First-principles data

Within DFT (r2SCAN), the point defect Ag_Sn in chalcopyrite ZnSnP₂ (substitution level 1/8) is found to have a calculated largest spacing between adjacent energy levels near the Fermi level of 0.951 eV and a calculated HOMO-LUMO energy gap ΔEHL of 0.000 eV. As measured, undoped ZnSnP2 (chalcopyrite, I-42d) has a band gap of 1.66 eV (at Γ).